First-principles data

| Formula | Space group | Case | Functional | Remark | Result |
|---|---|---|---|---|---|
| Pd₃Si₂ | R3̄m | +2.4% biaxial strain in the (0001) plane | MACE-MPA-0 (machine-learned potential) | - | energy relative to the unstrained cell 6.534 meV/atom; mean in-plane stress, positive in tension 2.782 GPa |
| HgAg₂GeTe₄ | I4̄ | +1.5% biaxial strain in the (001) plane | PBEsol | without LO-TO splitting | highest zone-center phonon 203 cm-1 |
| Cd₄S₃O | Cm | - | LDA | - | formation energy -0.75 eV/atom |
| Rh₅CoMoGe | Pmmm | - | HSE06 | - | formation energy -0.24 eV/atom |
| Hg5SeTe4 | I-4m2 | - | r2SCAN+D3(BJ)+SOC | doubtful: it includes the strain energy of another functional's geometry | formation energy -0.21 eV/atom |
| ZnBa₂SeO₆ | Fm3̄m | - | r2SCAN | - | volume 12.7 Å³/atom |
| L10 PtCo | - | -1.2% uniaxial strain along [110] | MACE-MPA-0 (machine-learned potential) | without LO-TO splitting | highest zone-center phonon 192 cm-1 |
| ErCoSi | P4/nmm | - | SevenNet-0 (machine-learned potential) | - | formation energy -0.80 eV/atom |